Computed values

formula & space group & functional & lattice parameter a [Å] & unit-cell parameter c [Å] & density ρ [g/cm3] & average nearest-neighbour interatomic distance [Å] & minimum distance from Nb to its nearest neighbors [Å] & largest Nb–ligand distance in the first coordination shell [Å] \\
\hline
C2 N2 Nb3 Ta1 & I4/mmm & r2SCAN & 4.439 & 8.894 & 9.696 & 2.212 & 2.220 & 2.248 \\